α-aluminium oxide in R-3c, rhombohedral, Mo_Al center, charge 0, spin 3/2, about C3 symmetry, nucleus: Al with 6 O at 1.84 to 1.97 Å, 2.84 Å from the atom with the most spin, mean of 3 alike by r2SCAN on HSE06 geometries -> aluminum-27 nuclear quadrupole coupling eQV_zz/h -1.82 MHz, net unpaired spin inside the atomic Voronoi polyhedron 0.004 electrons